Calculated properties

According to r2SCAN on HSE06 geometries, a Mg–Cl defect pair (Mg_{Al}–Cl_{O}) in sapphire (Al2O3) (charge +1, spin 1/2, about C1 symmetry, nucleus: Al with 6 O at 1.82 to 2.03 Å, 1.86 Å from the atom with the most spin) (remark: this charge is never the stable one) has an e²qQ/h of ²⁷Al of -3.19 MHz and a net unpaired spin inside the atomic Voronoi polyhedron of -0.008 electrons.
At the r2SCAN on HSE06 geometries level, a Ru-on-Al substitution (Ru_{Al}) in wurtzite AlN (P63mc) (charge 0, spin 1/2, about C1 symmetry, nucleus: Al with 4 N at 1.84 to 1.89 Å, 3.21 Å from the atom with the most spin) shows an e²qQ/h of ²⁷Al of -2.38 MHz and a net unpaired spin inside the atomic Voronoi polyhedron of 0.016 electrons.
According to DD-PBE0 on HSE06 geometries, Al on Ge's site next to a vacancy of O in α-quartz GeO2 (P3121) (charge 0, spin 1/2, about C1 symmetry, nucleus: Al with 4 O at 1.69 to 1.97 Å, part of the defect, 4.35 Å from the atom with the most spin) has an e²qQ/h of ²⁷Al of 17.6 MHz and a net unpaired spin inside the atomic Voronoi polyhedron of 0.001 electrons.
According to r2SCAN on HSE06 geometries, Al on Hf's site next to Ga on Hf's site in HfZrO4 (Pc) (polar orthorhombic phase, Hf and Zr in alternate (001) planes, charge -1, spin 1/2, about C1 symmetry, nucleus: Al with 6 O at 1.85 to 2.04 Å, part of the defect, 1.85 Å from the atom with the most spin) (remark: this charge is never the stable one) has an e²qQ/h of ²⁷Al of -6.08 MHz and a net unpaired spin inside the atomic Voronoi polyhedron of -0.009 electrons.
At the r2SCAN on HSE06 geometries level, Al on Y's site next to Al on Y's site in cubic Y2O3 (Ia-3) (charge -1, spin 1/2, on the Y site with 6 O at a mean 2.28 Å and the Y site with 6 O at a mean 2.28 Å, about C1 symmetry, nucleus: Al with 4 O at 1.82 to 1.86 Å, part of the defect, 3.26 Å from the atom with the most spin) shows an e²qQ/h of ²⁷Al of 13.4 MHz and a net unpaired spin inside the atomic Voronoi polyhedron of 0.007 electrons.
According to r2SCAN on HSE06 geometries, a Sn–Al defect pair (Sn_{Si}–Al_{Si}) in alpha-quartz SiO2 (P3221) (charge 0, spin 1/2, about C1 symmetry, nucleus: Al with 4 O at 1.69 to 1.82 Å, part of the defect, 1.82 Å from the atom with the most spin) (remark: HSE06, which gave the structure, may spread the hole too far) has an e²qQ/h of ²⁷Al of 14.4 MHz and a net unpaired spin inside the atomic Voronoi polyhedron of -0.013 electrons.
According to PBEsol on HSE06 geometries, Al on Hf's site next to W on Hf's site in monoclinic HfO2 (P21/c) (charge 0, spin 1/2, about C1 symmetry, nucleus: Al with 6 O at 1.85 to 2.18 Å, part of the defect, 3.8 Å from the atom with the most spin) has an e²qQ/h of ²⁷Al of -4.11 MHz and a net unpaired spin inside the atomic Voronoi polyhedron of 0.001 electrons.
At the PBEsol on HSE06 geometries level, Al on Mg's site next to Ti on Mg's site in MgO (Fm-3m) (charge 0, spin 3/2, about C2v symmetry, nucleus: Al with 6 O at 1.91 to 1.99 Å, part of the defect, 3.0 Å from the atom with the most spin) (remark: not a gapped ground state in this method) shows an e²qQ/h of ²⁷Al of 2.22 MHz and a net unpaired spin inside the atomic Voronoi polyhedron of 0.015 electrons.
According to r2SCAN on HSE06 geometries, a Cl–Al defect pair (Cl_{C}–Al_{Si}) in 4H-SiC (4H polytype, charge +1, spin 1/2, on the hexagonal site of C and the hexagonal site of Si, about Cs symmetry, nucleus: Al with 3 C at 1.91 Å and 1 Cl at 2.30 Å, part of the defect, 3.88 Å from the atom with the most spin) has an e²qQ/h of ²⁷Al of 28.4 MHz and a net unpaired spin inside the atomic Voronoi polyhedron of 0.000 electrons.